Calculated properties

stannite-type Cu2HgSiTe4
functional: PBEsol
calculated density: 6.59 g/cm³
energy above the lowest-energy combination of other phases: 3 meV atom⁻¹
electronic density of states at the Fermi level N(EF): 0.01 per eV per atom
measured: density 6.551 g/cm³ (stannite, 300 K, X-ray)

Cs2Ba2(CO3)3 [I213, No. 199]
functional: r²SCAN
calculated density: 4.30 g/cm³
energy above the lowest-energy combination of other phases: -2 meV atom⁻¹
atomization energy per atom: 5.60 eV per atom

MnFe5Al4 [Pmmm, No. 47]
functional: r²SCAN
calculated density: 5.73 g/cm³
energy above the lowest-energy combination of other phases: 81 meV atom⁻¹
atomization energy per atom: 4.26 eV per atom
electronic density of states at the Fermi level N(EF): 0.47 per eV per atom

BaSrCaWO6 [Pc, No. 7]
functional: r²SCAN
calculated density: 6.29 g/cm³
energy above the lowest-energy combination of other phases: 12 meV atom⁻¹
atomization energy per atom: 6.15 eV per atom

Ba8FeNb7O28 [Cm, No. 8]
functional: r²SCAN
calculated density: 4.23 g/cm³
energy above the lowest-energy combination of other phases: 115 meV atom⁻¹
atomization energy per atom: 6.24 eV per atom

ilmenite-type CuVO3 [R-3, No. 148]
functional: r2SCAN+rVV10
calculated density: 5.53 g/cm³
energy above the lowest-energy combination of other phases: -21 meV atom⁻¹
atomization energy per atom: 5.49 eV per atom

CuZn8Al15O32 [R-3m, No. 166]
functional: r2SCANh
calculated density: 4.75 g/cm³
energy above the lowest-energy combination of other phases: 0 meV atom⁻¹

Ta3Fe8Ga [P3m1, No. 156]
functional: r²SCAN
calculated density: 11.11 g/cm³
energy above the lowest-energy combination of other phases: 60 meV atom⁻¹
atomization energy per atom: 5.40 eV per atom
electronic density of states at the Fermi level N(EF): 0.56 per eV per atom

ZnGeO3 [Pnma, No. 62]
functional: r²SCAN
calculated density: 6.67 g/cm³
energy above the lowest-energy combination of other phases: 100 meV atom⁻¹
atomization energy per atom: 4.45 eV per atom

Li2Cu3Ga [R-3m, No. 166]
functional: r²SCAN
calculated density: 5.48 g/cm³
energy above the lowest-energy combination of other phases: -2 meV atom⁻¹
atomization energy per atom: 3.12 eV per atom
electronic density of states at the Fermi level N(EF): 0.25 per eV per atom

Pb3O2Br2 [C2/m, No. 12]
functional: r2SCAN+rVV10
calculated density: 7.67 g/cm³
energy above the lowest-energy combination of other phases: 74 meV atom⁻¹
atomization energy per atom: 3.75 eV per atom

CaMgSi [Pnma, No. 62]
functional: PBEsol
calculated density: 2.30 g/cm³
energy above the lowest-energy combination of other phases: -70 meV atom⁻¹
electronic density of states at the Fermi level N(EF): 0.06 per eV per atom

Na2NbI6 [R-3, No. 148]
functional: r2SCAN+rVV10
calculated density: 4.55 g/cm³
energy above the lowest-energy combination of other phases: 35 meV atom⁻¹
atomization energy per atom: 2.91 eV per atom

Be2Ge2As3P [C2, No. 5]
functional: r²SCAN
calculated density: 4.54 g/cm³
energy above the lowest-energy combination of other phases: 3 meV atom⁻¹
atomization energy per atom: 3.68 eV per atom

melilite-type Ba2MgSi2O7
functional: r²SCAN
calculated density: 4.24 g/cm³
energy above the lowest-energy combination of other phases: -18 meV atom⁻¹
atomization energy per atom: 6.14 eV per atom
measured: Ba2MgSi2O7 (phase not stated): density 4.26 g/cm³ (Eu-doped)

Pt8In [I4/mmm, No. 139]
functional: r²SCAN
calculated density: 19.73 g/cm³
energy above the lowest-energy combination of other phases: -1 meV atom⁻¹
atomization energy per atom: 5.48 eV per atom
electronic density of states at the Fermi level N(EF): 1.05 per eV per atom